First-principles data

* CoHfSi (001) surface (No. 62), d_slab = 7.0 Å: DFT-LDA vacuum work function 3.99 eV